Relaxed structures from a DFT study of the reaction GeCl2(g) + Cl* → GeCl3* (insertion in a surface bond) at a surface Ge atom on Cl-covered Ge(111)

They can include metastable forms and reference structures, such as a clean host or a free molecule. Learned potentials proposed many of the starting structures, and made any amorphous part.

A slab (Cl11Ge73H9), relaxed in r2SCAN+rVV10 with the first 27 atoms held:
93
Lattice="12.0007 0 0 -6.0004 10.3929 0 0 0 30" pbc="T T F"
H 0 0 6
H 4 0 6
H 8.001 0 6
H -2 3.464 6
H 2 3.464 6
H 6 3.464 6
H -4 6.929 6
H 0 6.929 6
H 4 6.929 6
Ge 0 0 7.54
Ge 4 0 7.54
Ge 8.001 0 7.54
Ge -2 3.464 7.54
Ge 2 3.464 7.54
Ge 6 3.464 7.54
Ge -4 6.929 7.54
Ge 0 6.929 7.54
Ge 4 6.929 7.54
Ge 0 2.309 8.357
Ge 4 2.309 8.357
Ge 8.001 2.309 8.357
Ge -2 5.774 8.357
Ge 2 5.774 8.357
Ge 6 5.774 8.357
Ge -4 9.238 8.357
Ge 0 9.238 8.357
Ge 4 9.238 8.357
Ge 0.003 2.307 10.794
Ge 4.003 2.307 10.794
Ge 8.003 2.308 10.794
Ge -1.997 5.772 10.794
Ge 2.003 5.772 10.794
Ge 6.003 5.772 10.794
Ge -3.997 9.237 10.793
Ge 0.002 9.236 10.794
Ge 4.004 9.236 10.794
Ge 2.005 1.152 11.612
Ge 6.005 1.152 11.611
Ge 10.005 1.152 11.612
Ge 0.005 4.616 11.61
Ge 4.005 4.616 11.61
Ge 8.005 4.617 11.611
Ge -1.997 8.081 11.611
Ge 2.005 8.081 11.61
Ge 6.006 8.081 11.611
Ge 2.008 1.151 14.058
Ge 6.008 1.15 14.057
Ge 10.007 1.15 14.058
Ge 0.006 4.615 14.056
Ge 4.008 4.616 14.056
Ge 8.007 4.617 14.057
Ge -1.996 8.081 14.057
Ge 2.007 8.08 14.055
Ge 6.011 8.08 14.057
Ge -1.993 3.46 14.877
Ge 2.009 3.461 14.878
Ge 6.01 3.459 14.878
Ge -3.991 6.923 14.887
Ge 0.007 6.925 14.873
Ge 4.011 6.925 14.873
Ge -5.991 10.388 14.879
Ge -1.991 10.389 14.882
Ge 2.009 10.387 14.881
Ge 2.01 3.449 17.329
Ge -1.995 3.46 17.326
Ge 6.014 3.46 17.326
Ge -3.989 6.921 17.34
Ge 0.007 6.923 17.32
Ge 4.018 6.921 17.321
Ge -5.991 10.38 17.329
Ge -1.988 10.383 17.333
Ge 2.011 10.385 17.331
Ge 0.004 2.299 18.096
Ge 4.018 2.301 18.104
Ge 8.012 2.301 18.11
Ge -1.984 5.765 18.115
Ge 2.013 5.766 18.077
Ge 6.012 5.764 18.116
Ge -3.988 9.231 18.114
Ge 0.015 9.228 18.112
Ge 4.01 9.227 18.11
Cl 2.008 5.844 20.246
Cl 0.006 2.304 20.256
Cl 4.026 2.321 20.263
Cl 8.013 2.306 20.263
Cl -1.946 5.757 20.266
Cl 5.982 5.753 20.265
Cl -3.985 9.235 20.268
Cl 0.015 9.224 20.264
Cl 4.017 9.222 20.262
Ge 1.988 3.985 22.832
Cl 3.885 4.982 23.299
Cl 0.569 5.531 23.476
